Computed values

tetragonal FeMg4O5 [I4/m]
functional: r²SCAN+U
calculated bandgap energy: 3.3 eV

hexagonal O8Pa3 [P-62m]
functional: r2SCAN
calculated bandgap energy: 0.0 eV

Na3CaAg8 [R3m]
functional: r2SCAN
calculated bandgap energy: 0.0 eV

tetragonal GeP4SnZn2 [I-4]
functional: HSE06+D3
calculated bandgap energy: 2.0 eV

rhombohedral Bi2PbSe2Te2 [R-3m]
functional: HSE06+D3
calculated bandgap energy: 0.4 eV

SrGe5(P2Se6)3 [Pc]
functional: HSE06
calculated bandgap energy: 2.3 eV

tetragonal LaO5S2Ti2Y [I4mm]
functional: r2SCAN
calculated bandgap energy: 1.1 eV

trigonal Li2SSeZn [P3m1]
functional: r2SCAN
calculated bandgap energy: 2.6 eV

tetragonal CsGe2Mg5Sb [P42/mnm]
functional: HSE06
calculated bandgap energy: 0.2 eV

orthorhombic FNO2 [Cmcm]
functional: HSE06
calculated bandgap energy: 6.5 eV

tetragonal Cd2SSe [P-4m2]
functional: HSE06
calculated bandgap energy: 1.7 eV

orthorhombic Al2C7N2Si7 [Cmc21]
functional: r2SCAN
calculated bandgap energy: 2.8 eV

Sn3As3P [I213]
functional: HSE06
calculated bandgap energy: 1.2 eV

orthorhombic Ca5Ga6O14 [Cmc21]
functional: r2SCAN
calculated bandgap energy: 3.8 eV

rhombohedral Be2C4Hf3 [R-3m]
functional: r2SCAN
calculated bandgap energy: 0.0 eV

Sr2Ge [Fm-3m]
functional: HSE06
calculated bandgap energy: 0.8 eV